Computed values

| Crystal | System | Functional | Result |
|---|---|---|---|
| (101) face of α-cristobalite (SiO2) bearing 4.9 single silanols (≡Si–OH) per square nanometre | reaction O-H* + Ge(OMe)4 → O-Ge(OMe)3* + MeOH (first ligand exchange), computational cell spanning 1.63 nm^2 | r2SCAN+rVV10 | TS bond length of the new H-O bond 1.20 Å; TS bond length of the new Ge-O bond 2.04 Å; saddle-point distance R(O···H) of the bond broken in the reaction 1.22 Å; saddle-point distance R(Ge···O) of the bond broken in the reaction 1.89 Å; saddle-point imaginary-mode frequency (lower bound) 777 cm-1 |
| hydroxylated anatase TiO2(001) (4.7 terminal OH nm⁻²) | reaction O-H* + O-Ti(OEt)3* → (O)2Ti(OEt)2* + EtOH (later ligand exchange; following O-H* + Ti(OEt)4 → O-Ti(OEt)3* + EtOH; the grafted Ti is bonded to one O and one OH of the surface), 1.28 nm² simulation cell | r2SCAN+rVV10 | d(H–O) at the TS (bond formed) 1.26 Å; R(O-H) in the transition-state geometry, bond broken 1.15 Å; TS bond length of the shorter of the two Ti–O bonds that are cleaved 2.08 Å; transition-state interatomic distance of the Ti–O bond broken in the reaction, larger of two values 3.70 Å; lower bound on the imaginary mode frequency at the first-order saddle point 536 cm-1 |